crystal, symmetry, case, functional, remark, result
reaction Me-amd* + HI* → HMe-amd* + I* on Ni(111), -, "HMe-amd: N,N'-dimethylacetamidine, Me-amd: N,N'-dimethylacetamidinate", r2SCAN+rVV10//rev-vdW-DF2, not checked against measurements, energy of reaction with all species adsorbed separately -1.80 eV
SOCl₂ adsorbed on Ru(0001)-(2×2)-O with 0.25 ML O in hcp hollows, -, "not dissociated, surface concentration 0.99E14 cm-2", vdW-DF2, "not checked against measurements; at best metastable, as a reacted form is lower in r2SCAN+rVV10", ΔE_ads (negative means binding) -0.58 eV
gas-phase dissociative electron attachment e⁻ + MgCl(SMe) → MgCl + SMe⁻, -, -, r2SCAN-D4//ωB97X-D3(BJ), not checked against measurements, thermochemical threshold at 0 K 1.32 eV
"fluorinated monoclinic HfO2(001), with 7.6 bridging F per nm²", -, "recoil ejection of F from the surface, F knocked outward at 0° to the surface normal, no atom higher, 2 F-Hf bonds to the substrate, 1.06 nm² supercell at 0 K", r2SCAN molecular dynamics, "not checked against measurements; the fragment may still share charge with the slab where its flight was stopped; from the kinematics of one elastic head-on hit from behind, so not a sputtering threshold", minimum incident He ion energy to reach the recoil threshold 14.4 eV; minimum incident Ne ion energy to reach the recoil threshold 8.30 eV; minimum incident Ar ion energy to reach the recoil threshold 9.49 eV; minimum incident Kr ion energy to reach the recoil threshold 13.8 eV; minimum incident Xe ion energy to reach the recoil threshold 18.8 eV; threshold incident electron energy Eth for knock-on ejection 67.3 keV
amorphous In-Ga-Zn oxide (In:Ga:Zn = 1:4:1), -, "O atom (neighbours Ga at 1.87 Å (which has 4 O), Ga at 1.90 Å (3 O), In at 2.17 Å (6 O); 3.35 Å from the defect) at an O vacancy holding one H (charge 0; as H on metal; the missing O was bonded to 2 Ga and 1 Zn; nearest metals Ga at 1.7 Å, Ga at 2.0 Å, Zn at 2.2 Å, Ga at 3.3 Å and Ga at 3.3 Å)", r²SCAN, not checked against measurements; a learned potential made the glass; it may ionize in a larger cell; this form is never the stable one in HSE06, ¹⁷O Fermi contact term -101 MHz; principal ¹⁷O hyperfine coupling constant of smallest magnitude -87.0 MHz; ¹⁷O hyperfine coupling Ayy (intermediate-magnitude principal value) -88.0 MHz; largest-magnitude principal value of the ¹⁷O hyperfine tensor -126 MHz
GaN (gallium mononitride), "P6₃mc, #186", "wurtzite phase, under pure shear stress on the (0001) plane in the [11̄00] direction", r²SCAN, -, minimum eigenvalue of the acoustic tensor at 31.5% shear strain 17.3 GPa
InGaZnO₄ (indium gallium zinc oxide), "P2/m, #10", "vacancy–Hf defect pair (V_{In}–Hf_{In}), Ga and Zn ordered in rows, charge -1, spin 1/2, on the In site with 6 O at a mean 2.19 Å and the In site with 6 O at a mean 2.19 Å, about C1 symmetry, nucleus: O with 1 Zn at 2.02 Å and 2 In at 2.23 Å, with the most spin", r2SCAN on HSE06 geometries, in a test radical the isotropic part was over 25% off the all-electron value, ¹⁷O A_iso -93.0 MHz; ¹⁷O anisotropic HFCC A_aniso (A∥ = A_iso + 2A_aniso) -116 MHz
amorphous TiO₂ film surface with an areal OH density of 4.1/nm², -, "acetylacetone (enol) adsorbed, 1.46 nm² supercell", rev-vdW-DF2//r2SCAN+rVV10, not checked against measurements; one patch of a glass that a learned potential made, E_ads of the molecule (negative = bound) -0.96 eV
TiN(100) (clean surface), -, "reaction toluidine → C7H8N* + H* (by N-H scission, with the H going to the surface's N; toluidine = p-toluidine), in-plane cell area 1.16 nm², pressure of the gas 10 Pa", transition-state theory on r2SCAN+rVV10, this method missed its lab check on sticking probabilities; with estimated vibrations, "log10 A (s⁻¹), reaction from the adsorbed state, 250 °C 13.2; lg(k/s⁻¹) for the reaction starting from the adsorbed state, 250 °C 5.9"
Cu₂As, "P4/nmm, #129", -, PBEsol + Boltzmann transport, the same calculation in r2SCAN missed its lab check, "electron-phonon resistivity at 295 K along [100] 11.8 uOhm cm; electron-phonon resistivity at 295 K along [001] 15.2 uOhm cm; phonon-limited electrical resistivity at 295 K, averaged over directions 12.7 uOhm cm"
"aqueous conversion of [In(C2H4NO2)(H2O)4]²⁺ (octahedral, singlet, ligand bound by 1 O on N and 1 carbonyl O, protonated at amide N) to [In(C2H4NO2)(H2O)5]²⁺ (pentagonal bipyramidal, singlet, ligand bound by 1 O on N and 1 carbonyl O, protonated at amide N)", -, "balanced by liquid water; ligand, in any protonation state: acetohydroxamate", PBE0-D3(BJ)/SMD//B3LYP-D4 with no outer waters, not checked against measurements, ΔG° at 25 °C 13.9 kJ mol⁻¹
"F–Mg pair (neutral atoms, isolated)", -, putative electronic ground state, scalar-relativistic r2SCAN, -, highest occupied one-electron energy level at an internuclear separation of 0.4 Å -4.93 eV; highest occupied one-electron energy level at an internuclear separation of 0.45 Å -4.23 eV; highest occupied one-electron energy level at an internuclear separation of 0.5 Å -3.90 eV; highest occupied one-electron energy level at an internuclear separation of 0.6 Å -3.40 eV; highest occupied one-electron energy level at an internuclear separation of 0.7 Å -3.04 eV; highest occupied one-electron energy level at an internuclear separation of 0.8 Å -2.67 eV
cubic diamond (carbon), -, "substitutional Cu, charge -1, spin 1, about C2v symmetry, nucleus: C with 3 C at 1.50 Å and 1 Cu at 1.81 Å, 1.81 Å from the atom with the most spin, mean of 2 alike", HSE06, -, principal ¹³C hyperfine coupling constant of smallest magnitude 25.4 MHz; ¹³C hyperfine tensor eigenvalue with the second-largest absolute value 26.5 MHz; principal ¹³C hyperfine coupling constant of largest magnitude 89.8 MHz; part of the ¹³C hyperfine constant a_iso due to core-electron spin polarization -24.9 MHz
complex formed between AlCl₃ and SiCl₃ prior to the gas-phase abstraction yielding AlCl₂ and SiCl₄, -, total electron spin 1/2, PW6B95-D3(BJ)//ωB97X-D3(BJ), not checked against measurements, ΔH(298 K) relative to separated reactants -44.0 kJ mol⁻¹
"Ir–Pb pair (neutral atoms, isolated)", -, "lowest state found, repulsive part of V(R), classical collision of moving Ir with stationary Pb, lab-frame projectile energy", scalar-relativistic r2SCAN, not checked against measurements, stopping cross section due to elastic nuclear collisions at 193 eV 580 eV Å²; stopping cross section due to elastic nuclear collisions at 578 eV 1160 eV Å²; stopping cross section due to elastic nuclear collisions at 1928 eV 2290 eV Å²; stopping cross section due to elastic nuclear collisions at 5783 eV 3980 eV Å²
perovskite PbHfO3, -, "stress-free, space group R3c, pseudocubic axes a ≤ b ≤ c", LDA, not checked against measurements, average cation–anion–cation bond angle between linked octahedra 160.4 °; maximum deviation of the cell angles from 90° 0.1 °
zinc-blende indium monophosphide, "F4̄3m, #216", "F at the P position, neutral, off-site F, vacancy–interstitial-like, defect concentration 1×10²⁰ cm⁻³", HSE06 (partly with r2SCAN force constants) + T-matrix and Boltzmann transport, "the same calculation in r2SCAN missed its lab check; rough, as an atom is too loosely held to be harmonic", lattice thermal conductivity κL at 300 K in the mass-only approximation for defect scattering 70.0 W m-1 K-1; κ_lat at 300 K with the defect modeled as a pure force-constant perturbation 16.7 W m-1 K-1
W(CO)₆ on clean NiAl(110), -, "not dissociated, surface concentration 1.08E14 cm-2", rev-vdW-DF2, "the same calculation in r2SCAN+rVV10 missed its lab check; at best metastable, as a reacted form is lower in r2SCAN+rVV10", ΔE_ads (negative means binding) -0.65 eV
amorphous oxide with a metal composition of In:Ga:Zn = 1:1:2, -, "O atom (bonded to 1 In, 1 Ga and 2 Zn at 1.89 to 2.49 Å), quenched, defect-free, sample ID 2", HSE06 on r2SCAN geometries, such values missed their lab check; a learned potential made the glass, C_Q (e²qQ/h) of ¹⁷O 4.32 MHz
free-standing 1T-HfS₂ monolayer with Si at the S site, -, -, rev-vdW-DF2, depends on the cell's size; one charge is never the lowest in HSE06 (negative U); such values missed their lab check, (+/0) thermodynamic transition level above the valence band edge 1.27 eV; (+/0) thermodynamic transition level below the conduction band edge -0.05 eV; vacuum-referenced (+1/0) charge transition level -5.25 eV
"polar orthorhombic ZrO₂ (space group Pca2_1) with compensating V_O on 1.56% of O sites and Y on 6.25% of cation sites, the dopants filling adjacent cation planes normal to the b axis in turn", -, "zero stress, Zr₃₀Y₂O₆₃ supercell, lowest-energy unconstrained polarization switching path found for 32 formula units", HSE06 on r2SCAN+rVV10 geometries, -, theoretical Eg (at the transition state) 5.21 eV
solid Ni(C7H14NS2)2 (C7H14NS2 has SMILES CCCCN(CC)C(=S)[S-]), -, "molecular crystal, space group P21/c, Z = 2 in the primitive cell", PBE0-D4//rev-vdW-DF2, the same calculation in rev-vdW-DF2 missed its lab check on differences between like compounds, vibrationless sublimation energy Δ_subE at 0 K 174.2 kJ mol⁻¹; enthalpy of sublimation at 298 K 171.0 kJ mol⁻¹; D4 dispersion correction to the static sublimation energy 178.9 kJ mol⁻¹
"SiMe3(OMe) adsorbed on 4H-SiC(0001), with one OH on each top Si atom", -, "not dissociated, surface concentration 1.02E14 cm-2", r2SCAN+rVV10, an idealized termination, smallest H-acceptor separation among surface-donated O-H···O hydrogen bonds 1.85 Å; largest Si-O bond length change upon adsorption 0.014 Å; largest C-O bond length change upon adsorption 0.013 Å
gaseous SnH3(OH), -, name: trihydrido(hydroxo)tin, ωB97X-D3(BJ), -, shortest center-to-ligand Sn-H distance 1.693 Å; largest Sn–H separation between centre and ligand 1.704 Å; r(Sn-O) 1.969 Å; smallest H–Sn–H valence angle 111 °; largest H–Sn–H bond angle 113 °; smallest H–Sn–O bond angle 103 °